Task: estimate the DFT (r2SCAN) result for Bi2InO4F [C2/m].
Answer: ΔE<sub>f</sub> -1.66 eV atom⁻¹

Task: estimate the DFT (r2SCAN) result for the (001) surface of TiGe [Pnma].
Answer: adsorption energy of intact H<sub>2</sub>O (r²SCAN) -0.94 eV

Task: estimate the hybrid DFT (HSE06) result for Sr<sub>3</sub>Au<sub>8</sub>Sn<sub>3</sub> [Pnnm].
Answer: theoretical E<sub>gap</sub> 0.00 eV

Q: What does derived from a search for surface states (r2SCAN) give for OsSbS [P2<sub>1</sub>/c] (remark: may differ on a face or cut of like energy)?
A: The bulk bandgap retention at the surface with a semilocal functional is 27 %.

Task: estimate the DFT (r2SCAN) result for ZrMn<sub>4</sub>Ni<sub>15</sub> [P4/mmm].
Answer: bulk modulus B<sub>0</sub> 189 GPa

Q: What does DFT (r2SCAN) give for Fe<sub>4</sub>CoAl<sub>2</sub> [R3m]?
A: The net magnetization is 1.55 μB/atom.

Task: estimate the r2SCANh result for Ag8Cd3Zn12BeGa8S32 [P1].
Answer: theoretical E<sub>gap</sub> 2.78 eV

Task: estimate the r2SCAN+D4 result for α-As<sub>2</sub>Se<sub>3</sub>.
Answer: ρ 4.83 g/cc and decomposition energy (negative if stable) -32 meV atom⁻¹
Experiment gives it a density of 4.85 g/cm³ (monoclinic, single crystal, 293 K).

Task: estimate the DFT (r2SCAN) result for Ca7Pd8GeTe8O48 [P3].
Answer: modulus of elasticity in shear 54 GPa and Young's modulus E 139 GPa

Q: What does the study of doping limits (r2SCAN, against HSE06's band edges) give for Ga4SnSb2Te [I-42m]?
A: The CBM energy minus n-type Fermi-level pinning energy is 0.36 eV and the p-type dopability limit above the valence band edge is 0.10 eV.

Q: What does DFT (r2SCAN) give for LaRhGe [Pnma]?
A: The ΔE<sub>f</sub> is -0.96 eV atom⁻¹.

Task: estimate the r2SCAN+rVV10 result for Na15Ba12MoAs16 [Cm] (remark: the magnetic order is undecided).
Answer: net magnetization 0.05 μB/atom

Q: What does DFT (r2SCAN) give for the ZrRhSi<sub>2</sub>(211) surface [Pnma]?
A: The E<sub>vac</sub> − E<sub>F</sub> is 4.27 eV.

Q: What does DFT (r2SCAN) give for the Ti<sub>4</sub>GeN<sub>3</sub>(10-11) surface [P6<sub>3</sub>/mmc]?
A: The surface energy per unit area is 1.84 J m-2.

Task: estimate the RPA, on RPBE's structures result for the (110) surface of B2 HfRu [Pm-3m].
Answer: adsorption energy of CO in the random phase approximation -1.89 eV

Task: estimate the r2SCAN+rVV10 result for Sr<sub>2</sub>OSe [P4/nmm].
Answer: ΔE<sub>f</sub> -2.64 eV atom⁻¹